DFT results

At the DFT-LDA level, Sc2InGaO6 (R3, #146) shows a mean atomic volume of 11.1 Å³ per atom. According to GFN1-xTB (tight binding), CoNi3GeSi3 (Pm, #6) (remark: doubtful: it relaxed to a cell whose proportions differ from the given one's by over 8%) has a min. optical phonon freq. at Γ (imag. as negative) of 97.14 1/cm.